Simulation summary

Calculations on Si_V in Na3O3SV (space group R3c, no. 161) (1 in 4) with AM05 yield a cell spin magnetic moment of 1 Bohr magnetons and a maximum spin magnetic moment on a single atom of 0.413 Bohr magnetons.
With DFT (PBEsol), we obtain for a (111)-oriented film of Mn3Sb (about 9 Å thick) a workfunction of 4.36 eV.
When GeNi2 (P63/mmc) is measured, a = 3.934, c = 5.056 Å (B8_1). Calculations on GeNi2 (space group P63/mmc, no. 194) with DFT (r2SCAN) yield a cell parameter a of 3.979 Å and a lattice parameter c of 5.035 Å.
Calculations on the (101) surface of La2NiAl4Ge2 (space group I4/mmm) (16.6 Å film) with DFT (r2SCAN) yield an E_surf of 1.13 J/m2.